With PBEsol, we obtain for the (10-10) face of Zn3Ni2IrZr3 (No. 189) (18.3 Å film) a WF of 3.88 eV.
Calculations on the (010) surface of MgSc5Se6 (C2/m) (17.2 Å film) with PBEsol yield a surface formation energy of 0.93 J/m².
With r2SCAN, we obtain for the (100) face of Ir4Ru (No. 87) (15.1 Å film) a calculated Eg of 0.00 eV.
Calculations on Pd3Sc2Mg (No. 164) with MACE-MPA-0 (machine-learned potential) yield a volume per atom of 17.5 Å3/atom.
With HSE06+D3, we obtain for a two-dimensional structure of CdSrAsI (No. 166) (2 layers) a calculated minimum direct energy gap of 1.445 eV.
With PBEsol, we obtain for the (11-20) face of CaSrNF (No. 160) (9.0 Å film) a surface formation energy of 1.07 J/m².
With AM05, we obtain for the (101) face of Sn2AgRh2 (No. 127) (11.4 Å film) a density of states N(E) averaged over approximately EF ± 0.2 eV of 0.475 states/eV per atom.
With r2SCAN+rVV10, we obtain for the (001) face of Ni5Fe2 (No. 15) (12.7 Å film) (remark: doubtful: it includes the strain energy of another functional's geometry) a surface formation energy of 2.94 J/m².
Calculations on Mn2AgAsTe4 (No. 121) with r2SCAN (remark: not the ground state) yield a hole effective mass mh* harmonically averaged over directions of 0.822 m_0 and a maximum spin magnetic moment on a single atom of 4.384 Bohr magnetons.
Calculations on Ti_Zr (16-fold site) in Al2CuZr (No. 12) (1 in 9) with SevenNet-0 (machine-learned potential) yield a ΔE_sub of 0.29 eV.
With DSH, we obtain for BiScK2Te4 (No. 10) a calculated maximum bandgap in the neighbourhood of the Fermi energy of 2.308 eV and a calculated gap between the highest occupied and lowest unoccupied levels of 2.308 eV.
Calculations on ordered Mg0.5Zn0.5Se (No. 33) with HSE06 yield a calculated minimum direct energy gap of 3.033 eV.